First-principles data

| compound | case | method | remark | result |
|---|---|---|---|---|
| SiH₄ on α-cristobalite SiO₂(101) with 2.4 trimethylsiloxy and 2.4 OH groups per nm² | coverage 0.61 per nm², intact | RPA@PBEsol//r²SCAN+rVV10 | not checked against measurements; one of several forms of this termination | adsorption energy (negative if bound) -0.17 eV |
| reaction SiH2Cl2* → SiHCl2* + H* on Si-terminated CoSi2(111) precovered with 5.4 SiCl per nm² | 1.12 nm² cell | RPBE//rev-vdW-DF2 | not checked against measurements | reaction energy (each species adsorbed separately) 0.04 eV |
| the aqueous cleavage of the Si-O bond of SiF3-OSi(OH)2F (a cluster model of SiO2) by water | 3 further explicit waters, in pure water, associative path | ωB97M-V/SMD//B3LYP-D4 | this method missed its lab check | electronic energy of the third intermediate relative to the separated reactants (adduct) -38.3 kJ/mol; electronic energy of the fourth transition state relative to the separated reactants (Si-O breaks) -37.1 kJ/mol; electronic energy of the product complex relative to the separated reactants -51.7 kJ/mol |
| polar orthorhombic (Pca21) HfO2 with Er on 6.25% of the cation sites and compensating vacancies on 1.56% of the O sites | (111) film at -2% biaxial strain, one quasi-random Hf30Er2O63 cell, single domain, axis 1 the long one and 3 along the polarization as counted from fluorite | DFT-r2SCAN | not checked against measurements | elastic constant C11 417 GPa; elastic constant C22 414 GPa; elastic constant C33 410 GPa; elastic constant C23 143 GPa; elastic constant C13 138 GPa; elastic constant C12 174 GPa |
| amorphous In-Ga-Zn-O (In:Ga:Zn = 2:3:1) | O atom (bonded to 1 In and 2 Ga; 2.83 Å from the defect) at an O vacancy holding one H (charge -1; as H on metal; the missing O was bonded to 1 In and 2 Ga; nearest metals Ga at 1.8 Å, Ga at 1.8 Å, In at 2.1 Å, Ga at 3.6 Å and Ga at 3.6 Å) | DFT-r2SCAN | such values missed their lab check; a learned potential made the glass; it may ionize in a larger cell; metals trap two of the electrons, and in HSE06 such forms are almost never as stable as charge +1 | quadrupole coupling C_Q of ¹⁷O 5.08 MHz; field-gradient asymmetry η 0.43 |
| otherwise H-passivated (110) surface of Si | band of the Si-H stretch of SiH2 bonded to two Si (2 modes per cell) at the reacting site before the step Si2H5* → SiH* + SiH4(g) (at two bonded surface atoms (Si-Si2H5 and Si-H)), 1.3 nm² cell | r²SCAN+rVV10 | - | harmonic wavenumber (intensity-weighted mean) 2192 cm-1; anharmonic wavenumber (Morse estimate) 2115 cm-1; harmonic wavenumber with D in place of H 1575 cm-1 |
| gas-phase reaction LuEt3 → LuHEt2 + C2H4 | - | ωB97M-V//PBE0-D3(BJ) | not checked against measurements | reaction enthalpy at 298 K 112.4 kJ/mol; Gibbs energy of reaction at 298 K and 1 bar 65 kJ/mol; Gibbs energy of reaction at 500 K and 1 bar 30 kJ/mol; Gibbs energy of reaction at 700 K and 1 bar -3 kJ/mol |
| reaction CH* → C* + H* on Al-terminated γ-TiAl(110) | - | RPBE//rev-vdW-DF2 | not checked against measurements | reaction energy (each species adsorbed separately) 0.10 eV |
| the gas-phase reaction GaCl3(C2H4) → GaCl3 + C2H4 | - | a collision-limit estimate on ωB97M-V//PBE0-D3(BJ) | not checked against measurements | log10 of an upper bound on the high-pressure rate constant in s⁻¹ (200 °C) 11.9; log10 of an upper bound on the high-pressure rate constant in s⁻¹ (300 °C) 12.7 |
| hcp Ru asymmetric 70° GB (10 6̄ 4̄ 1)/(8 6̄ 2̄ 9̄) with interstitial O | site ranked 115 of 137 from the most stable by a learned potential, 0.99 solute atoms per nm² | DFT-PBEsol | not checked against measurements | segregation energy from its most stable site in bulk Ru (negative if bound) -0.29 eV |
| monoclinic HfO₂ | hydrogen–nitrogen defect pair (Hᵢ–Nᵢ), net spin 1 μB at charge +3 and 0 μB at charge +2, in a metastable form at charge +2 | HISS | the pair isn't bound at some charges; such values missed their lab check | emission width at 0 K (electron capture at charge +3) 0.48 eV |
| (0001) face of beta-Si₃N₄ carrying 6.0 NH₂ sites and 6.0 NH sites per nm² | band of the symmetric N-H stretch of NH2 bonded to Si (2 modes per cell) at the reacting site after the step N-MoF5* + NH3 → N-MoF4(NH2)* + HF (earlier: MoF6 binds at N-H and loses F as HF; one surface proton had also moved), 1.5 nm² cell | r²SCAN+rVV10 | such values missed their lab check in r2SCAN+rVV10; the product may have lower forms | harmonic wavenumber of the band's lowest mode 3494 cm-1; harmonic wavenumber of the band's highest mode 3510 cm-1 |
| V_O near the interface of orthorhombic Hf₀.₅Zr₀.₅O₂ with its (100) face on amorphous Al₂O₃ | 0.0 Å into the amorphous Al2O3 from interface 1, at a site bonded to 2 Al + 1 Hf + 1 Zr | DFT-r2SCAN | one site in one model; the same calculation in HSE06 missed its lab check | effective correlation energy U (charge 0) 0.76 eV |
| thermal ALD of Mo3Si on Si-terminated Mo3Si(110) from Mo((CH3)3CN)2(N(CH3)2)2, then SiH2Cl2 | doses: 10 Pa for 2 s then 100 Pa for 10 s, with 5 s purges | a mean-field microkinetic model on rev-vdW-DF2 (worse than guessing on published processes) | this model missed its lab check; growth from the precursor alone may be false; the model has no sink for the precursor's carbon, so any that stays limits growth; some by-products' volatility is assumed; saturation is unsure, as dense layers rebuild the surface; unlimited, CVD-like growth from an endless supply of gas, off the film's composition, with solid C favoured; the precursor alone deposits more if its residues can form a compound | net Mo growth per cycle (300 °C) 3.7 atoms/nm²; net Si growth per cycle (300 °C) 7.4 atoms/nm²; net Mo growth per cycle (400 °C) 100 atoms/nm²; net Si growth per cycle (400 °C) 200 atoms/nm² |
| amorphous In-Ga-Zn-O (In:Ga:Zn = 5:1:6) | O atom (neighbours Zn at 1.86 Å (which has 4 O), Zn at 1.89 Å (4 O), In at 2.05 Å (3 O); 3.53 Å from the defect) at an O vacancy (charge +1; the missing O was bonded to 2 In and 2 Zn; nearest metals In at 2.0 Å, Zn at 2.1 Å, In at 2.2 Å, Zn at 2.6 Å and Ga at 3.6 Å) | LAK on r²SCAN geometries | a learned potential made the glass; this form is never the stable one in HSE06 | net s spin on the atom (in its PAW sphere) 0.003 electrons; net p spin on the atom (in its PAW sphere) 0.051 electrons |
| amorphous In-Ga-Zn-O (In:Ga:Zn = 2:1:2) | Zn atom (bonded to 4 O at 1.93 to 2.04 Å), defect-free, quenched sample 2 | DFT-r2SCAN | such values missed their lab check; a learned potential made the glass | quadrupole coupling C_Q of ⁶⁷Zn 15.1 MHz; field-gradient asymmetry η 0.64 |